ZnAl2O4 spinel [Fd-3m], V substituting for Zn, 1 in 8 by r²SCAN+D3(BJ)-ATM => net spin magnetic moment per cell 2.926 μB, maximum local spin moment 2.204 μB
ordered Mg0.25Cd0.25Zn0.5O [I-4m2, no. 119], (1 0 0)-oriented surface, 11.1 Å thick film by r2SCAN => surface energy per unit area 0.7 J/m2
ScCuOS [P4/nmm, no. 129], (1 0 1)-oriented surface, 13.2 Å thick film by r2SCAN (remark: doubtful: the cells may differ in a second way, such as a distortion that only some of them made, so their differences needn't come from the stated change) => conduction band minimum below the vacuum level 3.1 eV
CdGa2GeN4 [I-42m, no. 121] by vdW-DF2 => cell volume per atom 13 Å3/atom
Zr2TiAu [P4/mmm, no. 123], neutral Zr-on-Ti antisite, 32 atoms per supercell by r2SCAN => average outward breathing displacement of the defect's nearest neighbours 0.046 Å, largest displacement magnitude among host-lattice atoms 0.077 Å
ZrCuSiAs-type LaZnAsO [P4/nmm], Cd substituting for Zn, 1 in 8 by PBEsol => substitution energy 0.4 eV
ZrIn2Al [I4/mmm, no. 139], (1 0 0)-oriented surface, 4.1 Å thick film by HISS (remark: doubtful) => density of states within about 0.2 eV of the Fermi energy 0.563 states/eV per atom
Mo5Si3 [C2/c, no. 15], Au substitutional on Mo (6-fold site), 1 out of 20 by HISS => density of states within about 0.4 eV of the Fermi energy 0.433 states/eV per atom
Cu2ZnGeTe4 [I-4] by HSE06 (remark: doubtful) => computed max. energy gap near E_F 0.695 eV
Fe8Pt4NiPd [Amm2, no. 38] by r²SCAN-L (remark: doubtful: it includes the strain energy of another functional's geometry) => formation energy from the elements 0.0 eV per atom
Y2ZnIn [P4/mmm, no. 123], (1 1 0)-oriented surface, 5.1 Å thick film by r2SCAN (remark: doubtful) => density of states within about 0.2 eV of the Fermi energy 1.138 states/eV per atom
WTiMo2Se8 [Pmm2, no. 25], neutral Mo self-interstitial, 24-atom supercell, elemental reference states by optB88-vdW (remark: doubtful: it includes the strain energy of another functional's geometry) => ΔE_f 3.0 eV
Ba2ScPd4Sb3 [P-4m2, no. 115] by AM05 (remark: doubtful: it includes the strain energy of another functional's geometry) => formation energy from the elements -0.8 eV per atom
BaSrHgSn [F-43m, no. 216], neutral Ba-on-Hg antisite, 32-atom supercell, elemental reference states by PBEsol => ΔE_f 1.1 eV
CaAuAs [P31m, no. 157], neutral As vacancy defect (next to 3 Au and 6 Ca), 27 atoms per supercell by PBEsol+D3(BJ) => computed E_LUMO − E_HOMO 0.000 eV
HfZrNb2N4 [P-6m2] by r²SCAN+D3(BJ)+SOC => density of states within about 0.4 eV of the Fermi energy 0.362 states/eV per atom
AuSb2F12 [P-1, no. 2], neutral interstitial Cu atom, 30-atom supercell, elemental reference states by SevenNet-0 (machine-learned potential) (remark: doubtful: it includes the strain energy of another functional's geometry) => ΔE_f -0.1 eV
NbPt2 [I4/mmm, no. 139], (1 1 0)-oriented surface, 9.6 Å thick film by HISS (remark: doubtful: it includes the strain energy of another functional's geometry) => surface energy per unit area 2.0 J/m2
Ba2IrNiZn6 [R-3m, no. 166], (11-20)-oriented surface, 13.2 Å thick film by vdW-DF3-opt1 (remark: doubtful: it includes the strain energy of another functional's geometry) => surface energy per unit area 1.1 J/m2
LaCo2Zn5 [Immm, no. 71], (0 1 0)-oriented surface, 3.6 Å thick film by BEEF-vdW => work function φ 4.1 eV
HfNiSi3 [Cmmm], (010) surface, 10.1 Å film by HISS (remark: doubtful: it includes the strain energy of another functional's geometry) => surface energy per unit area 2.2 J/m2
UIr2Si2 [P4/nmm], (100) surface, 8.1 Å film by r2SCAN (remark: not the ground state) => net magnetic moment μ 0.5 μ_B/atom
ordered W0.5Mo0.5S1.5Se0.5, Sb substitutional on Se in a sheet, 1 out of 6 by r2SCAN (remark: doubtful) => work function φ 5.5 eV
RhNiCu2 [R-3m] by r2SCAN => cell volume per atom 12 Å3/atom